Simulation summary

| Crystal | Space group | System | Method | Remark | Result |
|---|---|---|---|---|---|
| orthorhombic SnGeO$_{4}$ | Cmmm | (010)-oriented surface, t$_{film}$ = 6.6 Å | DFT-PBE | - | ⟨d$_{NN}$⟩ 1.946 Å; separation of the film's two opposite outermost atomic planes 6.101 Å; minimum nearest-neighbour distance 1.859 Å |
| Mn2FeSn | Ama2 | (100) surface, 6.3 Å film | DFT-PBEsol | doubtful | ⟨d$_{NN}$⟩ 2.525 Å; minimum nearest-neighbour distance 2.412 Å |
| monoclinic TaAsP | C2/m | (100)-oriented surface, t$_{film}$ = 12.1 Å | DFT-r2SCAN | - | ⟨d$_{NN}$⟩ 2.545 Å; separation of the film's two opposite outermost atomic planes 10.52 Å; minimum nearest-neighbour distance 2.404 Å |
| orthorhombic Co$_{2}$NiSi$_{6}$ | Immm | (100)-oriented surface, t$_{film}$ = 7.6 Å | DFT-PBE | - | ⟨d$_{NN}$⟩ 2.321 Å; separation of the film's two opposite outermost atomic planes 5.874 Å; minimum nearest-neighbour distance 2.291 Å |
| Mn2GaAl | Pmmm | (110) surface, 13.0 Å film | DFT-PBE | - | ⟨d$_{NN}$⟩ 2.619 Å; separation of the film's two opposite outermost atomic planes 11.27 Å; minimum nearest-neighbour distance 2.609 Å |
| monoclinic NbWSi$_{4}$ | C2/m | (100)-oriented surface, t$_{film}$ = 4.0 Å | DFT-PBEsol | - | ⟨d$_{NN}$⟩ 2.512 Å; separation of the film's two opposite outermost atomic planes 2.470 Å; minimum nearest-neighbour distance 2.470 Å |
| monoclinic GeCSi$_{6}$ | Cm | (010)-oriented surface, t$_{film}$ = 3.7 Å | DFT-PBE | - | ⟨d$_{NN}$⟩ 2.068 Å; separation of the film's two opposite outermost atomic planes 3.218 Å; minimum nearest-neighbour distance 1.821 Å |
| hexagonal Ge$_{3}$C | P6$_{3}$mc | (11$\bar{2}$0)-oriented surface, t$_{film}$ = 7.3 Å | DFT-PBE | - | ⟨d$_{NN}$⟩ 2.094 Å; separation of the film's two opposite outermost atomic planes 6.859 Å; minimum nearest-neighbour distance 1.937 Å |
| tetragonal Cs$_{5}$ClBr$_{4}$ | I4/m | (100)-oriented surface, t$_{film}$ = 22.6 Å | DFT-PBEsol | - | ⟨d$_{NN}$⟩ 3.485 Å; separation of the film's two opposite outermost atomic planes 21.55 Å; minimum nearest-neighbour distance 3.377 Å |
| tetragonal γ-LiAlO$_{2}$ | - | (001)-oriented surface, t$_{film}$ = 6.3 Å | DFT-PBE | - | ⟨d$_{NN}$⟩ 1.744 Å; separation of the film's two opposite outermost atomic planes 4.939 Å; minimum nearest-neighbour distance 1.676 Å |
| D022 NbGa$_{3}$ | - | (100)-oriented surface, t$_{film}$ = 3.8 Å | DFT-PBE | - | ⟨d$_{NN}$⟩ 2.596 Å; separation of the film's two opposite outermost atomic planes 2.758 Å; minimum nearest-neighbour distance 2.578 Å |
| rhombohedral HfZrCO | R3m | (11$\bar{2}$0)-oriented surface, t$_{film}$ = 6.5 Å | DFT-PBEsol | - | ⟨d$_{NN}$⟩ 2.162 Å; separation of the film's two opposite outermost atomic planes 4.860 Å; minimum nearest-neighbour distance 2.110 Å |